Calculated properties

| Crystal | Symmetry | Case | Method | Remark | net spin magnetization integrated over the cell [μB] | Largest local spin magnetic moment μ_spin [μB] |
|---|---|---|---|---|---|---|
| rhombohedral Ni2ZrSnO6 | No. 146 | neutral Zr self-interstitial (Zr_i), supercell of 40 atoms | DFT (PBEsol) | not the ground state | 14 | 1.462 |
| orthorhombic ZnCrAlS4 | No. 74 | neutral Al-on-Zn antisite defect (Al_Zn), supercell of 28 atoms | PBEsol+U | - | 13 | 3.418 |
| monoclinic MgZn7O8 | No. 5 | neutral Zn vacancy (V_Zn) (site 4 of 4), supercell of 32 atoms | DFT-LDA | - | 0.000 | 0.000 |
| tetragonal LiAg2SbSe4 | No. 82 | Cd replacing Ag (Cd_Ag) (site 2 of 2), 1 of 8 replaced | PBEsol0 | - | 1 | 0.049 |
| cubic Ba2LaFeO6 | No. 225 | neutral Ba vacancy (V_Ba), supercell of 30 atoms | DFT (PBEsol) | not the ground state | 11 | 2.264 |
| cubic strontium aluminum niobate (Sr2AlNbO6) | No. 225 | Ir replacing Nb (Ir_Nb), 1 of 4 replaced | AM05 | - | 1.999 | 1.026 |
| monoclinic MgCdSe2 | No. 8 | Ag replacing Cd (Ag_Cd) (site 2 of 2), 1 of 8 replaced | PBEsol+D3(BJ) | doubtful: the moment doesn't fit the electron count, so bands are partly filled on this k-mesh | 0.817 | 0.122 |
| monoclinic Cd3AsCl2Br | No. 6 | neutral Cl vacancy (V_Cl) (2-fold site), supercell of 28 atoms | r2SCAN meta-GGA | - | 1 | 0.147 |
| rhombohedral Al2B4N5As | No. 146 | Ge replacing Al (Ge_Al) (site 2 of 2), 1 of 8 replaced | r2SCAN meta-GGA | - | 1 | 0.044 |
| LiBaOH | P4/nmm | Mg substituting for Li, 1 in 8 | HSE06 hybrid DFT | doubtful | 0.000 | 0.000 |
| trigonal HfZr2TiS8 | No. 156 | vanadium replacing Ti, 1 of 4 replaced | r2SCAN+D3(BJ) | - | 1 | 1.205 |
| BaAlBO3F2 | P-62c | Sn substituting for Al, 1 in 6 | DFT (PBEsol) | - | 1 | 0.182 |
| monoclinic TiSi2C3 | No. 8 | Al replacing Si (Al_Si) (site 1 of 4), 1 of 16 replaced | r2SCAN+D3(BJ) | doubtful: the cell isn't fully relaxed | 1 | 0.314 |
| delafossite LaCuO2 | R-3m | Eu substituting for La, 25% Eu | r2SCAN meta-GGA | - | 6 | 6.168 |
| beta-iron disilicide | - | Rh replacing Fe (Rh_Fe) (site 2 of 2), 1 of 8 replaced | r2SCAN meta-GGA | - | 1 | 0.558 |
| monoclinic BaAl4Se7 | No. 7 | neutral Al vacancy (V_Al) (site 1 of 4), supercell of 24 atoms | DFT (PBEsol) | - | 1 | 0.233 |